[r²SCAN+rVV10] Bi_5 cluster on a 1T-SnS₂ monolayer, lowest form found, unreacted with the surface (remark: this method missed its lab check; the intact adatom is only metastable): binding energy per atom relative to isolated adatoms (positive = bound) = 1.51 eV, energy to remove one atom from the cluster as an isolated adatom = 1.57 eV
[rev-vdW-DF2] Zn_3 cluster on a 1T-HfS₂ monolayer, lowest form found, unreacted with the surface (remark: the same calculation in r2SCAN+rVV10 missed its lab check; the flat form isn't level): binding energy per atom relative to isolated adatoms (positive = bound) = 0.27 eV, energy to remove one atom from the cluster as an isolated adatom = 0.68 eV, formation energy per metal atom (reference: bulk metal) = 0.67 eV, mean adsorption energy per atom relative to free atoms (positive = exothermic) = 0.43 eV
[rev-vdW-DF2] 3-atom Mg nanocluster on adsorbate-free beta-Si₃N₄(0001), lowest form found, unreacted with the surface (remark: the same calculation in r2SCAN+rVV10 missed its lab check; the intact adatom is only metastable; the surface is metastable, as it has a lower form): binding energy per atom relative to isolated adatoms (positive = bound) = 0.06 eV, energy to remove one atom from the cluster as an isolated adatom = 0.02 eV
[r²SCAN+rVV10] Sn_4 cluster on Si(100)-(2×1) with H on both dimer atoms, one apiece, lowest form found, unreacted with the surface (remark: this method missed its lab check; the intact adatom is only metastable; rests on an intact structure that is metastable against reacting with the surface): binding energy per atom relative to isolated adatoms (positive = bound) = 1.40 eV, energy to remove one atom from the cluster as an isolated adatom = 2.30 eV
[r²SCAN+rVV10] a 4-atom In cluster on hydroxylated monoclinic HfO2(-111), with 2.3 terminal OH and 2.3 bridging OH per nm², lowest form found, unreacted with the surface (remark: this method missed its lab check): binding energy per atom relative to isolated adatoms (positive = bound) = 0.25 eV, energy to remove one atom from the cluster as an isolated adatom = 0.36 eV, mean adsorption energy per atom relative to free atoms (positive = exothermic) = 1.86 eV, fragmentation energy, N → 2 + 2 atoms, both fragments adsorbed = 0.52 eV